Task: estimate the rVV10 result for Zr₂TiSSe₅ in Cm.
Answer: volume 24.4 Å³ per atom

Task: estimate the PBEsol result for manganese zinc silicide (MnZnSi) in P4/nmm (remark: not the ground state).
Answer: energy of formation -0.17 eV per atom

Q: What does r2SCAN give for intermetallic PdGa₂ in I4/mcm?
A: The lowest optical phonon at the zone centre (negative if imaginary) is 62.68 cm⁻¹.

Q: What does optB88-vdW give for Pt5AlSn in P4/mmm?
A: The energy of formation is -0.45 eV per atom.